First-principles data

With r²SCAN, we obtain for BiK$_{3}$O$_{3}$ in P2$_{1}$3, #198 a r2SCAN electronic dielectric constant of 3.12.
With r2SCAN, with a whole hole, we obtain for N$_{3}$ScTi$_{2}$ in P$\bar{3}$m1, #164 (element: N, hole: whole) a first inflection point of the N K-edge with a full core hole of 397.4 eV, a position of the first N K-edge XANES peak (full core hole) of 398.8 eV, a N K-edge XANES first-peak cross section (full core hole) of 1.507 Mb and a position of the nitrogen K-edge absorption maximum in the full core-hole (FCH) approximation of 398.8 eV.